Hf(NMe2)4 adsorbed on Ir(111), with a quarter layer of O in fcc hollows (2×2), adsorbed as the whole molecule, 0.98 per square nanometre
functional: rev-vdW-DF2
d_min(Hf_ads-Ir_surf): 2.81 Å